r²SCAN+rVV10 run on A15 Mo3Pt (211) (No. 223) finished: work function φ = 4.56 eV
r2SCAN run on Co3PbSn5 (C2/m), (10-1) surface finished: work function φ = 4.20 eV
r2SCAN run on HgKSb (0001) (No. 194) finished: work function φ = 1.95 eV
r2SCAN run on AlPtSc (100) (No. 62) finished: work function φ = 3.01 eV